Simulation summary

At the r2SCAN on r2SCAN+rVV10 geometries level, an F atom (in F3S; bonded to S; F-S 1.70 Å) of reacted SF4 (split into F3S (on O) and F (on Hf)) on monoclinic HfO2(-111) hydroxylated to 2.3 bridged and 2.3 terminal OH groups/nm² (coverage = 0.76/nm2) (remark: other products may be lower) shows a Bader charge of F (ground state) of -0.65 e, a Bader charge of F (with the core hole, counting its charge) of 0.05 e and an adsorbate's gain of Bader electrons with the core hole (which overstates the charge transfer) of 0.26.
According to DFT-PBEsol, decohesion at a (0001) layer of interstitial fluorine atoms in Co (space group P63/mmc) (fluorine sheet concentration 4.78/nm², equivalent to 1 in every 4 primitive planar cells, neutral supercell, to be split at an interlayer distance of 1.98 Å, F in the still intact crystal) has a Bader charge of F of -0.79 e, a shortest F-Co distance of 1.997 Å, a magnetic moment of F of 0.12 μB and an expansion normal to the sheet of 0.46 Å.
According to DFT-r2SCAN, Y on Ca's site next to interstitial H in CaF2 (space group Fm-3m) (charge 0, atom: F with 3 Ca at 2.26 to 2.40 Å and 1 Y at 2.28 Å, 2.3 Å from the defect) has a Bader charge of F (ground state) of -0.84 e and a change in the Bader charge of F (from the perfect crystal) of 0.01 e.
According to r2SCAN on r2SCAN+rVV10 geometries, an F atom (in a molecule with no bond to the surface; bonded to Br; accepting 2 H bonds from O; one of 2 alike) of intact adsorbed BrF3 on α-cristobalite SiO2(101) surface with 4.9 single silanol groups per nm² (coverage = 0.61/nm2) has a Bader charge of F (ground state) of -0.63 e, a Bader charge of F (with the core hole, counting its charge) of 0.01 e, an adsorbate's gain of Bader electrons with the core hole (which overstates the charge transfer) of 0.16 and a range of the initial-state F 1s shifts over the like atoms (highest less lowest) of 0.49 eV.
At the r2SCAN on r2SCAN+rVV10 geometries level, an F atom (in F5W; bonded to W) of the adsorbed product of the step O-H* + WF6 → O-WF5* + HF on hydroxylated wurtzite ZnO(10-10) with 3.0 on-top OH, 3.0 μ-OH and 3.0 H2O per square nanometre (coverage = 0.75/nm2) (remark: the product may have lower forms) shows a Bader charge of F (ground state) of -0.63 e.
According to r2SCAN on r2SCAN+rVV10 geometries, an F atom (in C4F6; bonded to C; F-C 1.39 Å; one of 3 alike) of reacted hexafluorobutadiene (inserted into a surface Ge-Si bond) on Si0.5Ge0.5(100) with Si–OH and Ge–H on every dimer, alternating sides along the dimer row (coverage = 0.82/nm2) (remark: one random arrangement of the alloy; other products may be lower) has a Bader charge of F (ground state) of -0.68 e, a Bader charge of F (with the core hole, counting its charge) of 0.03 e, an adsorbate's gain of Bader electrons with the core hole (which overstates the charge transfer) of 0.28 and a range of the initial-state F 1s shifts over the like atoms (highest less lowest) of 0.19 eV.
At the r2SCAN on r2SCAN+rVV10 geometries level, an F atom (in ClF; bonded to Cl) of reacted ClF3 (split into ClF (on La) and 2 × F (on La)) on bare hexagonal La2O3(0001) surface (coverage = 0.83/nm2) (remark: other products may be lower) shows a Bader charge of F (ground state) of -0.46 e.
According to DFT-r2SCAN, F_Te–V_Cd in CdTe (charge -1, atom: F with 2 Cd at 2.21 to 2.22 Å, part of the defect) has a Bader charge of F (ground state) of -0.78 e.
At the r2SCAN on r2SCAN+rVV10 geometries level, an F atom (bonded to S; F-S 1.60 Å) of intact adsorbed SF4 on clean α-Al2O3(0001) slab (coverage = 0.73/nm2) (remark: partly dissociated, with a bond stretched by over 18%; at best metastable, as a reacted form is lower) shows a Bader charge of F (ground state) of -0.63 e.
According to DFT-r2SCAN, interstitial F in VC (space group Fm-3m) (most stable site, F takes a site of C and pushes that atom out, F next to 6 V and 4 C, host C displaced off the lattice sites) (remark: run without spin, though r2SCAN would give the crystal moments) has a Bader charge of F of -0.86 e and a Bader volume of F of 9.1 Å³.
According to r2SCAN on r2SCAN+rVV10 geometries, an F atom (bonded to C; accepting an H bond from O; one of 3 alike) of intact adsorbed hexafluorobutadiene on ZrO2(-111) (monoclinic, hydroxylated, bridging OH at 4.5 nm⁻²) (coverage = 0.75/nm2) has a Bader charge of F (ground state) of -0.68 e and a range of the initial-state F 1s shifts over the like atoms (highest less lowest) of 0.79 eV.
At the r2SCAN on r2SCAN+rVV10 geometries level, a surface F atom (bonded to Zr of the adsorbate; 0.1 Å above the adsorbate-free surface's top heavy atom) beside reacted ZrCl4 (split into Cl3FZr (with F from the slab, on F) and Cl (on Si)) on F-terminated Si(111) (one F per top-layer Si atom) (coverage = 0.87/nm2) (remark: an idealized termination; other products may be lower) shows a Bader charge of F (ground state) of -0.74 e and a Bader charge of F (with the core hole, counting its charge) of -0.03 e.
According to r2SCAN on r2SCAN+rVV10 geometries, an F atom (in C5HF6O2; bonded to C; 3.2 Å above the adsorbate-free surface's top heavy atom; one of 3 alike) of reacted hexafluoroacetylacetone (enol) (split into C5HF6O2 (on Y) and H (on O)) on fluorinated bixbyite-type Y2O3(111) with 3.1 F atoms/nm² in bridge sites (coverage = 0.52/nm2) (remark: other products may be lower) has a Bader charge of F (ground state) of -0.66 e, a Bader charge of F (with the core hole, counting its charge) of 0.07 e, an adsorbate's gain of Bader electrons with the core hole (which overstates the charge transfer) of 0.09 and a range of the initial-state F 1s shifts over the like atoms (highest less lowest) of 0.11 eV.
At the DFT-r2SCAN level, F_O–N_O in rhombohedral perovskite AlLaO3 (charge 0, atom: F with 2 Al at 1.96 to 2.08 Å and 4 La at 2.60 to 2.87 Å, part of the defect) shows a Bader charge of F (ground state) of -0.91 e.
At the DFT-r2SCAN level, an extra F atom in amorphous W36Si14N50 (in one cell, at the highest saddle of the easiest endless path, with nearby atoms Si 1.76, W 2.05, N 2.25 Å away) (remark: a learned potential made the glass) shows a Bader charge of F of -0.90 e, a rough partial volume of F of 11.9 Å³ and a largest displacement of a host atom (one of W) of 0.74 Å.
According to DFT-r2SCAN, Be_Si–F_C in 4H-CSi (4H polytype, charge -1, on the C site with 4 Si at 1.89 Å and the Si site with 4 C at 1.89 to 1.90 Å, atom: F with 1 Si at 1.67 Å and 1 Be at 1.93 Å, part of the defect) has a Bader charge of F (ground state) of -0.96 e.
At the r2SCAN on r2SCAN+rVV10 geometries level, an F atom (bonded to In of the surface) of reacted SF6 (split into F3S (with no bond to the surface), F (on In), F (on As) and F (on Ga)) on clean (110)-oriented In0.5Ga0.5As surface (coverage = 0.69/nm2) (remark: the alloy is an ordered stand-in; other products may be lower) shows a Bader charge of F (ground state) of -0.70 e, a Bader charge of F (with the core hole, counting its charge) of -0.02 e and an adsorbate's gain of Bader electrons with the core hole (which overstates the charge transfer) of 0.19.
At the r2SCAN on r2SCAN+rVV10 geometries level, an F atom (bonded to Ti) of intact adsorbed TiF4 on Ru(0001) (clean surface) (coverage = 0.99/nm2) shows a Bader charge of F (ground state) of -0.63 e, a Bader charge of F (with the core hole, counting its charge) of 0.03 e and an adsorbate's gain of Bader electrons with the core hole (which overstates the charge transfer) of 0.64.
According to DFT-r2SCAN, F at a vacancy trap on the N sublattice of N5Ta4 (space group I4/m) (energetically preferred site on the nitrogen sublattice, fluorine adjacent to 4 Ta and 12 N) has a Bader charge of F of -0.83 e and a Bader volume of F of 12.0 Å³.